{"formula": "m-ZrO2", "case": "Cl_{O}-Ca_{Zr}, charge state 0, total spin 1/2, O site with CN = 3 (avg. O–Zr 2.09 Å), point group ≈ C1", "xc": "PBEsol on HSE06 geometries", "remark": "this charge is never the stable one", "total calcium spin population [electrons]": 0.00, "total chlorine spin population [electrons]": 0.17, "total oxygen spin population [electrons]": 0.84, "total zirconium spin population [electrons]": -0.01}
{"formula": "monoclinic Ga2O3", "case": "In_{Ga}-Ca_{Ga}, charge +1, spin 1, on the Ga site with 6 O at a mean 2.00 Å and the Ga site with 6 O at a mean 2.00 Å, about C1 symmetry", "xc": "r²SCAN on HSE06 geometries", "total calcium spin population [electrons]": -0.01, "total gallium spin population [electrons]": -0.04, "total indium spin population [electrons]": 0.00, "total oxygen spin population [electrons]": 2.04}